reactant complex of the gas-phase protolysis TiCp(OH)Cl2 + H2O → TiCp(OH)2Cl + HCl, singlet spin state by PW6B95-D3(BJ)//ωB97X-D3(BJ) (remark: not checked against measurements) → enthalpy at 298 K relative to the separated reactants -32.2 kJ/mol
CH2C(O)CHCCH adsorbed on Al/Ru-terminated RuAl(110) by rev-vdW-DF2 → shortest bond from adsorbate C to surface Ru 2.04 Å, shortest bond from adsorbate C to surface Al 2.22 Å, shortest bond from adsorbate O to surface Al 1.87 Å, shortest bond from adsorbate O to surface Ru 2.31 Å, longest C-C bond length within the adsorbate 1.46 Å, C-O bond length within the adsorbate 1.38 Å
gas-phase dissociation ScCp2H → ScCp2 + H by r²SCAN-D4//ωB97X-D3(BJ) (remark: not checked against measurements) → bond dissociation energy at 0 K 2.81 eV
wet-etch reaction in which liquid water breaks the Si-Si bond of silicon modeled as a SiH<sub>2</sub>(SiH<sub>3</sub>)-SiH<sub>3</sub> cluster, no extra explicit waters, [etchant] = 1 mol/L, direct path with no adduct formed by DLPNO-CCSD(T)/CBS//B3LYP-D4 plus ωB97M-V/SMD solvation (remark: this method missed its lab check) → Gibbs energy of the reactant complex relative to the separated reactants (25 °C) 11.9 kJ/mol, Gibbs energy of the transition state relative to the separated reactants (Si-O forms, Si-Si breaks and H transfer, 25 °C) 189.3 kJ/mol, Gibbs energy of the product complex relative to the separated reactants (25 °C) -41.0 kJ/mol
homogeneous gas reaction GaF<sub>3</sub> + SiCl<sub>3</sub> → GaF<sub>2</sub> + SiCl<sub>3</sub>F (abstraction route) by r²SCAN-D4//ωB97X-D3(BJ) (remark: the same calculation in ωB97M-V missed its lab check on activation energies) → activation enthalpy at 298 K (from separated reactants, doublet path) -38.0 kJ/mol
initially clean W(110) after adsorption of 1.2 S atoms per nm², reaction S(g) → S(surface), 0.85 nm² surface cell by rev-vdW-DF2//r²SCAN+rVV10 (remark: r2SCAN+rVV10 missed its lab check) → mean reaction energy (from zero up to this coverage) -6.25 eV
wurtzite gallium nitride, S<sub>N</sub>–V<sub>Ga</sub> center, spin state with total moment 3 μB for defect charge +1 and 2 μB for defect charge 0, metastable form of the defect at charge 0 by HISS (remark: the spin is unsure; from an extrapolated curve; such barriers missed their lab check, and real ones can be far lower) → classical capture barrier from the configuration-coordinate curves (electron capture at charge +1) 1.00 eV
cubic Sc2O3 (Ia-3), Se on O's site by r2SCAN meta-GGA → distance from the Se atom to its nearest neighbour, Sc (charge 0) 2.38 Å, displacement of the Se atom from the lattice site (charge 0) 0.39 Å, distance from the Se atom to its nearest neighbour, Sc (charge -2) 2.38 Å, displacement of the Se atom from the lattice site (charge -2) 0.37 Å